Calculated properties

DFT-PBEsol predicts that GeSn$_2$N$_4$ (space group P2$_1$/m) (remark: doubtful) has a reciprocal of the direction-averaged inverse hole effective mass of 4.348 m0.